Task: estimate the DFT-LDA result for tetragonal (P42/nmc) HfO2 with Ti on 6.25% of the cation sites (clamped to the polar phase's (111) plane at 0% biaxial strain, in its own lowest orientation, one quasi-random Hf30Ti2O64 cell) (remark: the same calculation in r2SCAN+rVV10 missed its lab check; the tetragonal cell is distorted, and is tetragonal only on average; functionals disagree widely).
Answer: tr(ε^S)/3 (static, relative) 70.8, strain-clamped static relative permittivity normal to the film, c axis at about 55° to the normal 40.5, lowest principal low-frequency permittivity at constant strain, electronic plus ionic 18.8, middle eigenvalue of the static dielectric tensor at fixed strain 47.8 and largest principal static relative permittivity ε^S 145.8

Q: What does PBEsol + Boltzmann transport with a constant mean free path give for Cu3SbSe4 (space group I-42m) (r2SCAN structure) (remark: the same calculation in r2SCAN missed its lab check)?
A: The nH(295 K) from the magnitude of the mean Hall coefficient is 0.704 ×10²² cm⁻³ and the μH(295 K) per nm of mean free path is 2.14 cm²/Vs.